First-principles data

2H-aluminum nitride, beryllium-beryllium pair (Be_Al–Be_Al), charge -1, spin 1/2, about Cs symmetry, nucleus: N with 1 Be at 1.73 Å and 3 Al at 1.88 to 1.90 Å, 3.29 Å from the atom with the most spin, mean of 2 alike / r²SCAN on HSE06 geometries / ¹⁴N nuclear quadrupole coupling constant -0.37 MHz / net spin within the atom's Voronoi cell 0.021 electrons